Calculated properties

Within r2SCAN+rVV10, the band of the C-H stretch of CH2 bonded to two C (mixed with the antisymmetric C-H stretch of CH2 bonded to C and Si; one mode per cell) at the reacting site after the step Si-H* + Si(nPr)Cl3 → Si-Si(nPr)Cl2* + HCl on dimerized Si(100) slab (2×1 reconstruction, one terminal H per dimer atom) (A_cell = 1.2 nm²) (remark: the product may have lower forms) is found to have a d_avg of the bonds involved in the stretching mode of 1.096 angstrom, a Cartesian harmonic force constant k coupling the two atoms along their bond of 29.0 eV/Å² and a relative contribution of the named vibration to the band of 48 %.

The band of the Si-O stretch of OH bonded to Si (mixed with the motion of the slab's own bonds; the lower in wavenumber of 2 such; one mode per cell) on α-quartz SiO2(0001) with 9.7 geminal silanols per nm² (A_cell = 1.4 nm²) was studied in r2SCAN+rVV10, where its d_avg of the bonds involved in the stretching mode equals 1.637 angstrom and its Cartesian harmonic force constant k coupling the two atoms along their bond equals 24.8 eV/Å².